compound, system, method, remark, result
interstitial carbon near the 4H-SiC(0001)/Al2O3 interface, "1.7 Å into the 4H-SiC from interface 2, the C face, (000-1), of 4H-SiC against Al2O3, bonded to 2 C at charge +2, bonded to 2 C + 1 Si at charge -2", HSE06, one site in one model; the defect moves or rebonds away from this site, "net spin polarization N↑ − N↓ in charge state 0 0.00 μB; shortest bond distance from the C atom, to a neighboring C, charge state 0 1.464 angstrom; IAO charge of the C atom, charge state 0 -0.11 e"
O vacancy with 2 N in place of 2 O beside it near the interface of monoclinic HfO2(001) on amorphous SiO2, "m-HfO2 side of interface 1, defect-interface separation 0.7 Å", HSE06, one site in one model; involves a charge at which two N have bonded as N2 or its anion; the defect moves or rebonds away from this site, net spin polarization N↑ − N↓ in charge state +6 0.00 μB
Si dangling bond (backed by three Si) with N in place of the Si near the interface of SiO2 on Si0.75Ge0.25(001) strained to Si, "0.8 Å deep in Si0.75Ge0.25, measured from interface 2", HSE06, one site in one model, "net spin polarization N↑ − N↓ in charge state 0 0.00 μB; shortest bond length of the N atom, to Si, charge state 0 1.860 angstrom; IAO charge of the N atom, charge state 0 -0.95 e"
"N dangling bond backed by three Ga, with the N replaced by S, near the Si3N4/polar GaN interfaces", "at a depth of 1.0 Å in GaN, measured from interface 2 between its N face (000-1) and Si3N4", HSE06, one site in one model, "net spin polarization N↑ − N↓ in charge state +1 1 μB; shortest bond length of the S atom, to Ga, charge state +1 2.224 angstrom; IAO charge of the S atom, charge state +1 -0.13 e; maximum Hirshfeld spin moment on a single atom (N), charge state +1 0.70 μB"
copper on the indium site with added hydrogen near the interface of a-HfO2 on a-In2O3, "within non-crystalline In2O3, 3.2 Å from interface no. 1", HSE06, one site in one model; its depth differs with its charge, net spin polarization N↑ − N↓ in charge state +3 0.00 μB
oxygen vacancy with incorporated sulfur near the interface between amorphous La2O3 and the amorphous SiO2 beneath it, "within non-crystalline La2O3, 0.5 Å from interface no. 1", HSE06, one site in one model, "net spin polarization N↑ − N↓ in charge state +2 0.00 μB; shortest bond length of the S atom, to O, charge state +2 1.638 angstrom; IAO charge of the S atom, charge state +2 0.22 e"
Zn on In's site beside a vacancy of Se in free-standing monolayer InSe, -, HSE06, "such sites, shapes and spins missed their lab check", "net spin magnetic moment (q = +1) 0.0 μB; distance from Zn to the nearest Se atom, charge state q = +1 2.43 angstrom; Bader net charge on zinc in charge state +1 0.52 e; net spin magnetic moment (q = 0) 1 μB; distance from Zn to the nearest Se atom, charge state q = 0 2.44 angstrom; Bader net charge on zinc in charge state 0 0.51 e"
gallium vacancy near the interface of HfO2 with the (0001) surface of GaN, "GaN side of interface 1, the Ga-face (0001) of GaN facing HfO2, 6.1 Å in, 4 N neighbours", HSE06, one site in one model, net spin polarization N↑ − N↓ in charge state -3 0.00 μB; R_min(N-N) across the vacancy (charge -3) 3.42 angstrom
interstitial Ga near the interface of a-SiO2 on a-InGaZnO4 (interface model 2), "2.3 Å from interface 2 in a-SiO2, bonded to 5 O for q = +3 and to 1 O for q = +1", HSE06, one site in one model, "net spin polarization N↑ − N↓ in charge state +1 0.00 μB; shortest bond length of the Ga atom, to O, charge state +1 2.049 angstrom; IAO charge of the Ga atom, charge state +1 0.52 e"
O vacancy with added H near the interface of amorphous HfO2 on monolayer MoS2, "within non-crystalline HfO2, 1.1 Å from interface no. 1", HSE06+D3(BJ), one site in one model; the passivant doesn't stay bonded at the defect, "net spin polarization N↑ − N↓ in charge state +2 1 μB; shortest bond length of the H atom, to S, charge state +2 1.347 angstrom; IAO charge of the H atom, charge state +2 0.12 e; maximum Hirshfeld spin moment on a single atom (Mo), charge state +2 0.34 μB"
O_i near the Al2O3/GaAs(001) interface with Ga termination, "0.7 Å into the GaAs from interface 2, the lower cation-terminated (001) face of GaAs against Al2O3, bonded to 4 Al at charge 0, bonded to 2 Al at charge -2", HSE06, one site in one model; the defect moves or rebonds away from this site, "net spin polarization N↑ − N↓ in charge state 0 0.00 μB; shortest bond length of the O atom, to Al, charge state 0 1.790 angstrom; IAO charge of the O atom, charge state 0 -0.87 e"
"Si dangling bond (backed by one Ge, one O and one Si) with As in place of the Si near the interface of HfO2/SiO2 on Si0.5Ge0.5(001) strained to Si", "0.6 Å below interface 1 on the Si0.5Ge0.5 side, top SiO2/Si0.5Ge0.5(001) interface", HSE06, one site in one model, "net spin polarization N↑ − N↓ in charge state -2 0.00 μB; shortest bond length of the As atom, to Si, charge state -2 2.308 angstrom; IAO charge of the As atom, charge state -2 -0.39 e"
O vacancy with added NH near the interface of Al2O3 on GaN(0001), "0.8 Å into amorphous Al2O3 from interface 1 (Ga face, (0001), of GaN)", HSE06, one site in one model, "net spin polarization N↑ − N↓ in charge state +1 1 μB; maximum Hirshfeld spin moment on a single atom (N), charge state +1 0.69 μB"
amorphous Si2N2O with one added Sc atom, "q = +1, mean over supercells", r2SCAN, a learned potential made the glass; the guest binds to a flaw of the glass in some cells, total magnetic moment in the initial state of migration 0.0 μB; first-neighbor distance of Sc at the starting point of the migration path 1.95 angstrom; E_strain of the glass (initial state of migration) 5.62 eV
C on Si's site with added H near the interface of nitrided SiO2 on the polar faces of 4H-SiC, "0.7 Å from interface 1 into the 4H-SiC, Si-face (0001) 4H-SiC in contact with nitrided SiO2", HSE06, one site in one model; the passivant doesn't stay bonded at the defect; its depth differs with its charge, "net spin polarization N↑ − N↓ in charge state +3 0.00 μB; maximum Hirshfeld spin moment on a single atom (C), charge state +3 0.23 μB"
Zn on Al's site near the interface of amorphous Al2O3 on amorphous InGaZn4O7, "0.9 Å into the amorphous Al2O3 from interface 2, at a site bonded to 5 O", HSE06, one site in one model, "net spin polarization N↑ − N↓ in charge state +1 0.00 μB; shortest bond length of the Zn atom, to O, charge state +1 1.948 angstrom; IAO charge of the Zn atom, charge state +1 1.53 e"
an O vacancy near the interface of amorphous La2O3 on amorphous HfO2, "5.7 Å into the amorphous La2O3 from interface 1, at a site bonded to 4 La", HSE06, one site in one model, "net spin polarization N↑ − N↓ in charge state -1 1 μB; R_min(La-La) across the vacancy (charge -1) 3.71 angstrom; maximum Hirshfeld spin moment on a single atom (La), charge state -1 0.21 μB"
"one C atom on a free-standing h-BN sheet, one layer thick, with a Stone–Wales bond-rotation defect", "the relaxed defect's two sides differ, and one is called the upper, at its deepest site", HSE06-D3(BJ) on r2SCAN+rVV10 geometries, bonds of the sheet break open; new bonds form within the sheet; the atom heals the defect; a lower state that displaces an atom of the sheet isn't counted, total m_spin 2 μB; calculated gap between the highest occupied and lowest unoccupied states at Γ for a sheet supercell of 72 atoms 2.81 eV
O vacancy with added N near the interface of amorphous Al2O3 on ZnO(11-20), "0.5 Å deep in ZnO, measured from interface 1", HSE06, one site in one model, "net spin polarization N↑ − N↓ in charge state +3 2 μB; shortest bond length of the N atom, to O, charge state +3 1.231 angstrom; IAO charge of the N atom, charge state +3 -0.42 e; maximum Hirshfeld spin moment on a single atom (N), charge state +3 0.96 μB"
interstitial B inside the layer in free-standing monolayer 1T-PtSe2, -, HSE06, "such sites, shapes and spins missed their lab check", "net spin magnetic moment (q = -1) 0.0 μB; distance from B to the nearest Pt atom, charge state q = -1 2.02 angstrom; Bader net charge on boron in charge state -1 0.91 e"
one S atom on free-standing graphene with an N-substituted divacancy (4 rim atoms replaced), landing-site geometry, RPBE-D3(0) on r2SCAN+rVV10 geometries, the spin state depends on the k-mesh, total m_spin 0.53 μB
O on N's site with added H near the interface of Al2O3 on Al0.25Ga0.75N(0001), "at a depth of 3.6 Å in Al0.25Ga0.75N, measured from interface 1 between its Ga face (0001) and Al2O3", HSE06, one site in one model, net spin polarization N↑ − N↓ in charge state 0 0.00 μB
interstitial hydrogen close to the interface of a-HfO2 on 1L WS2, "distance to interface 2 = 5.6 Å, in a-HfO2, CN(O) = 1 at q = +1, CN(Hf) = 3 at q = -1", HSE06+D3(BJ), one site in one model, "net spin polarization N↑ − N↓ in charge state -1 0.00 μB; shortest bond length of the H atom, to Hf, charge state -1 1.931 angstrom; IAO charge of the H atom, charge state -1 -0.26 e"
V_O with 2 added H near the a-HfO2/a-InGa3Zn2O8 interface, "within non-crystalline InGa3Zn2O8, 0.7 Å from interface no. 1", HSE06, one site in one model; the passivant doesn't stay bonded at the defect, net spin polarization N↑ − N↓ in charge state +4 0.00 μB
Ga substituting for Si near the SiO2/Al0.25Ga0.75N interfaces on both polar faces, "2.0 Å into amorphous SiO2 from interface 2 (N face, (000-1), of Al0.25Ga0.75N), site bonded to 1 N + 3 O", HSE06, one site in one model; a broken-symmetry spin state, "net spin polarization N↑ − N↓ in charge state +1 0.00 μB; shortest bond length of the Ga atom, to O, charge state +1 1.802 angstrom; IAO charge of the Ga atom, charge state +1 1.22 e; maximum Hirshfeld spin moment on a single atom (O), charge state +1 -0.76 μB"
near-interfacial V_Si center in a Si4O5N2-on-Si(001) stack, "d = 3.4 Å into Si from interface 1, 4 bonded Si neighbours", HSE06, one site in one model, net spin polarization N↑ − N↓ in charge state -2 0.00 μB; R_min(Si-Si) across the vacancy (charge -2) 2.63 angstrom
N on O's site near the interface of Al2SiO5 on GaN(0001), "0.8 Å into the amorphous Al2SiO5 from interface 1, the Ga face, (0001), of GaN against Al2SiO5, at a site bonded to 2 Al + 1 Ga", HSE06, one site in one model, "net spin polarization N↑ − N↓ in charge state -1 0.00 μB; shortest bond length of the N atom, to Al, charge state -1 1.778 angstrom; IAO charge of the N atom, charge state -1 -1.09 e"
an O vacancy near the interface of nitrided SiO2 on Si(001), "1.1 Å into the amorphous SiO2 from interface 1, at a site bonded to 2 Si", HSE06, one site in one model, net spin polarization N↑ − N↓ in charge state 0 0.00 μB; R_min(Si-Si) across the vacancy (charge 0) 2.48 angstrom
O vacancy with 2 N in place of 2 O beside it near the interface of orthorhombic Hf0.5Zr0.5O2(100) on amorphous Al2O3, "within non-crystalline Al2O3, 0.0 Å from interface no. 1", HSE06, one site in one model; the defect moves or rebonds away from this site, net spin polarization N↑ − N↓ in charge state 0 0.00 μB
As_Ga substitutional defect near the HfO2/GaAs(110) interface, "interface 2 (HfO2 at the lower (110) face of GaAs), 1.1 Å into GaAs, bonded to 3 As + 1 O", HSE06, one site in one model, "net spin polarization N↑ − N↓ in charge state 0 0.00 μB; shortest bond distance from the As atom, to a neighboring As, charge state 0 2.442 angstrom; IAO charge of the As atom, charge state 0 0.13 e"
V_Ge near the SiO2/Si0.5Ge0.5(001) interface with Si0.5Ge0.5 coherently strained to Si, "distance into Si0.5Ge0.5 from interface 2: 4.9 Å, first coordination shell of 2 Ge and 2 Si", HSE06, one site in one model; the defect moves or rebonds away from this site, "net spin polarization N↑ − N↓ in charge state -2 0.00 μB; shortest distance between neighboring atoms across the vacancy, Si-Ge, charge state -2 2.43 angstrom"
oxygen vacancy with incorporated hydrogen near the interface between amorphous Al2O3 and the amorphous SiO2 beneath it, "within non-crystalline Al2O3, 5.2 Å from interface no. 1", HSE06, one site in one model, "net spin polarization N↑ − N↓ in charge state 0 1 μB; shortest bond length of the H atom, to Al, charge state 0 1.828 angstrom; IAO charge of the H atom, charge state 0 -0.28 e; maximum Hirshfeld spin moment on a single atom (Al), charge state 0 0.24 μB"